First-principles data

Task: estimate the optB88-vdW//r2SCAN+rVV10 result for the reaction Hf(NMe2)4 → C8H23HfN4* + H* (by C-H scission, on the surface's metal atoms; Hf(NMe2)4 = tetrakis(dimethylamido)hafnium) at a full inhibitor layer of aniline (bound by aniline → C6H6N* + ½ H2; 4.0 per nm²), less one molecule per cell, on Ru(0001), with a quarter layer of O in hcp hollows (2×2) (1.76 nm² cell) (remark: not checked against measurements).
Answer: transition-state energy referenced to the reactants at infinite separation -0.27 eV, Ea from the adsorbed state 1.05 eV, ΔE‡ shift of the TS level by the inhibitor (inhibited − uninhibited, best site on each) 1.79 eV and final-state energy with products adsorbed, relative to reactants at infinite separation -0.39 eV

Task: estimate the optB88-vdW//r2SCAN+rVV10 result for the reaction Ru(EtCp)2 → C14H17Ru* + H* (by C-H scission; Ru(EtCp)2 = bis(ethylcyclopentadienyl)ruthenium) at a full inhibitor layer of 1-hexene (bound by BuCHCH2 → C6H11* + ½ H2; 2.7 per nm²), less one molecule per cell, on Cu(111) (clean surface) (1.48 nm² periodic slab model) (remark: not checked against measurements; an unconfirmed saddle).
Answer: transition-state energy referenced to the reactants at infinite separation 0.12 eV, Ea from the adsorbed state 1.54 eV and ΔE‡ shift of the TS level by the inhibitor (inhibited − uninhibited, best site on each) -0.05 eV

Q: What does rev-vdW-DF2//r2SCAN+rVV10 give for the reaction Hf(NMe2)4 → C8H23HfN4* + H* (by C-H scission, on the surface's metal atoms; Hf(NMe2)4 = tetrakis(dimethylamido)hafnium) at a full inhibitor layer of aniline (bound by aniline → C6H6N* + ½ H2; 3.9 per nm²), less one molecule per cell, on bare cubic TaN(100), distorted (1.54 nm² cell) (remark: not checked against measurements; from a constrained structure, not a true saddle; its electronic state is in doubt; the ideal slab's distortion is peculiar to this cell)?
A: The transition-state energy referenced to the reactants at infinite separation is 0.47 eV, the Ea from the adsorbed state is 1.30 eV and the ΔE‡ shift of the TS level by the inhibitor (inhibited − uninhibited, best site on each) is 3.30 eV.

Q: What does HSE06-D3(BJ)//r2SCAN+rVV10 give for the reaction [C5H7O2]* + Mo(NMe2)4 → NMe2* + [C5H7O2]Mo(NMe2)3* (Mo(NMe2)4 = tetrakis(dimethylamido)molybdenum) at a full inhibitor layer of acetylacetone (enol) (bound by Hacac + OH* → C5H7O2* + H2O; 3.6 per nm²) on a-Al2O3 with an OH site density of 7.2 sites/nm² (1.11 nm² periodic slab model) (remark: not checked against measurements; from a constrained structure, not a true saddle; one patch of a glass that a learned potential made; the slab has a lower form; the top may be a constrained point on the way into the layer)?
A: The transition-state energy referenced to the reactants at infinite separation is 2.18 eV.

Task: estimate the rev-vdW-DF2//r2SCAN+rVV10 result for the reaction [C2H6N]* + Ru(EtCp)(NC4H4) → EtCp* + [C2H6N]Ru(NC4H4) (Ru(EtCp)(NC4H4) = (ethylcyclopentadienyl)(pyrrolyl)ruthenium) at a full inhibitor layer of bis(dimethylamino)dimethylsilane (bound by SiMe2(NMe2)2 → SiC4H12N* + C2H6N*; 1.1 per nm²) on clean (100)-oriented TiN surface (1.78 nm² periodic slab model) (remark: not checked against measurements; from a constrained structure, not a true saddle).
Answer: transition-state energy referenced to the reactants at infinite separation 3.35 eV

Q: What does r2SCAN+rVV10 give for the reaction SiMe3(NMe2) → SiMe3* + NMe2* (SiMe3(NMe2) = (dimethylamino)trimethylsilane) on hydroxylated wurtzite ZnO(0001), with 5.6 bridging OH per nm² (1.08 nm² cell) (remark: this method missed its lab check on barriers; a lower path may exist; an unconfirmed saddle; the polar slab has an unscreened field; the saddle may be that of another motion)?
A: The transition-state energy referenced to the reactants at infinite separation is -0.29 eV.

Q: What does optB88-vdW//r2SCAN+rVV10 give for the reaction AlMe2(OiPr) → AlMe(OiPr)* + Me* (AlMe2(OiPr) = isopropoxodimethylaluminium) at a full inhibitor layer of aniline (bound by aniline → C6H6N* + ½ H2; 2.7 per nm²) on W(110) (clean surface) (1.48 nm² periodic slab model) (remark: not checked against measurements; an unconfirmed saddle; the inhibitors move aside, over an unknown barrier; the top may be a constrained point on the way into the layer)?
A: The transition-state energy referenced to the reactants at infinite separation is 0.00 eV, the Ea from the adsorbed state is 1.31 eV and the ΔE‡ shift of the TS level by the inhibitor (inhibited − uninhibited, best site on each) is 2.54 eV.

Task: estimate the optB88-vdW//r2SCAN+rVV10 result for the reaction [C5H4N]* + Ru(tmm)(CO)3 → [C5H4N]Ru(tmm)(CO)2* + CO (Ru(tmm)(CO)3 = tricarbonyl(trimethylenemethane)ruthenium) at a full inhibitor layer of pyridine (bound by pyridine → C5H4N* + ½ H2; 4.2 per nm²), less one molecule per cell, on bare Pt(111) (1.67 nm² cell) (remark: not checked against measurements; from a constrained structure, not a true saddle).
Answer: transition-state energy referenced to the reactants at infinite separation 3.29 eV and Ea from the adsorbed state 4.01 eV